First-principles data

compound & symmetry & theory & result \\
\hline
InSn2Bi & R3m & r2SCAN+rVV10 & width of hyperbolic range 0.00 eV; mean interband ε2 from 800 to 2500 nm 57 \\
Ba2GdPuO6 & Fm-3m & r2SCAN+U & sizes of spin moments (with spin-orbit coupling, Gd) 6.79 μB; sizes of spin moments (with spin-orbit coupling, Pu) 2.58 μB \\
Cs2MgCd2Se4 & C2/m & r2SCAN+rVV10 & energy of formation -1.2 eV/atom \\
Rb2KNaBr4 & P2/m & r2SCAN + SOC & valence spin splitting 0.00 meV; valence spin splitting coefficient α 0.00 eV Å; conduction spin splitting 0.00 meV; conduction spin splitting coefficient α 0.00 eV Å \\